a-InGaZnO (In:Ga:Zn = 3:2:1), O atom (bonded to 2 In and 1 Ga; 3.37 Å from the defect) at an O vacancy with one H 2.0 Å away (charge -1; as H on metal; the missing O was bonded to 3 In and 1 Ga; the metals nearest to the vacant site are Ga at 1.8 Å, In at 1.8 Å, In at 2.2 Å, In at 2.4 Å and Ga at 3.8 Å) / HSE06 on r2SCAN geometries (remark: such values missed their lab check; a learned potential made the glass; it may ionize in a larger cell; metals trap two of the electrons, and in HSE06 such forms are almost never as stable as charge +1) / nuclear quadrupole coupling constant C_Q of ¹⁷O: 6.31 MHz
a-In-Ga-O (cation ratio In:Ga = 1:5), O atom (bonded to 3 Ga at 1.87 to 1.99 Å), no defects, quench #7 / HSE06 on r2SCAN geometries (remark: such values missed their lab check; a learned potential made the glass) / nuclear quadrupole coupling constant C_Q of ¹⁷O: 3.41 MHz
a-Ga-Zn-O (cation ratio Ga:Zn = 5:1), O atom (bonded to 3 Ga; 2.85 Å from the defect) at an O vacancy holding one H (charge +1; as H on metal; the missing O was bonded to 3 Ga; nearest metals Ga at 1.7 Å, Ga at 2.7 Å, Ga at 2.8 Å, Ga at 3.1 Å and Ga at 3.4 Å) / LAK on r2SCAN geometries (remark: such values missed their lab check; a learned potential made the glass) / nuclear quadrupole coupling constant C_Q of ¹⁷O: 6.06 MHz
a-In-Ga-O (cation ratio In:Ga = 1:2), O atom (bonded to 1 In and 2 Ga; 3.61 Å from the defect) (the higher in coupling of 2 such) at an O vacancy with one H 2.7 Å away (charge -1; as H on metal; the missing O was bonded to 1 In and 2 Ga; the metals nearest to the vacant site are Ga at 0.8 Å, In at 2.3 Å, Ga at 2.8 Å, Ga at 3.2 Å and Ga at 3.5 Å) / r²SCAN (remark: such values missed their lab check; a learned potential made the glass; metals trap two of the electrons, and in HSE06 such forms are almost never as stable as charge +1) / nuclear quadrupole coupling constant C_Q of ¹⁷O: 6.05 MHz / quadrupole asymmetry parameter η: 0.16
a-Ga-Zn-O (cation ratio Ga:Zn = 2:1), O atom (bonded to 1 Ga and 2 Zn at 1.82 to 1.94 Å), no defects, quench #5 / r²SCAN (remark: such values missed their lab check; a learned potential made the glass) / nuclear quadrupole coupling constant C_Q of ¹⁷O: 3.91 MHz / quadrupole asymmetry parameter η: 0.58
a-Ga-Zn-O (cation ratio Ga:Zn = 1:1), O atom (bonded to 1 Ga and 2 Zn; 3.52 Å from the defect) at interstitial H (charge +1; as a hydroxyl; nearest metals Ga at 2.4 Å, Zn at 2.6 Å, Ga at 3.2 Å, Zn at 3.4 Å and Zn at 3.6 Å) / LAK on r2SCAN geometries (remark: such values missed their lab check; a learned potential made the glass; includes a lasting rearrangement of the glass) / nuclear quadrupole coupling constant C_Q of ¹⁷O: 4.24 MHz